DFT results

harmonic transition-state theory on r²SCAN+rVV10//rev-vdW-DF2 predicts that cyclo[C(CH(CH3)2)CH2CH2CH(CH3)CH2CH2]_ad → cyclo[C(CH(CH3)2)CH2CH2CH(CH3)CH2CH]_ad + H_ad on the (0001) surface of Ru (remark: the same calculation in rev-vdW-DF2 missed its lab check on barriers) has a log10 of the rate constant of the forward reaction in s⁻¹ at 200 °C of 7.5, a log10 of the rate constant of the forward reaction in s⁻¹ at 300 °C of 8.5, a log10 of the rate constant of the forward reaction in s⁻¹ at 400 °C of 9.2 and a log10 kb (s⁻¹ per site, unit coverages) at 300 °C of -0.6.
harmonic transition-state theory on rev-vdW-DF2 predicts that the reaction CNH* → CN* + H* on Mo(110) (remark: this method missed its lab check on barriers) has a log10 of the rate constant of the forward reaction in s⁻¹ at 200 °C of 4.6, a log10 of the rate constant of the forward reaction in s⁻¹ at 300 °C of 6.1, a log10 of the rate constant of the forward reaction in s⁻¹ at 400 °C of 7.2 and a log10 kb (s⁻¹ per site, unit coverages) at 300 °C of -1.4.